Ba6CeO8 (Fm-3m) by Boltzmann equation in r²SCAN -> proportion of κL due to wave-like phonon tunnelling at 300 K (Boltzmann equation, r2SCAN) 20.20 %, κL,max/κL,min at 300 K (r2SCAN, BTE) 1.00, smallest principal value of the lattice thermal conductivity tensor at 300 K from the Boltzmann transport equation with r²SCAN 1.76 W/m·K, average phonon linewidth-to-frequency ratio at 300 K from the Boltzmann transport equation with r2SCAN 6.86 %, directionally averaged lattice contribution to the thermal conductivity at 300 K (DFT, r2SCAN) 1.76 W/m·K
Mg2Ru3O8 (C2/m) by HSE06 hybrid DFT -> calculated direct band gap 1.11 eV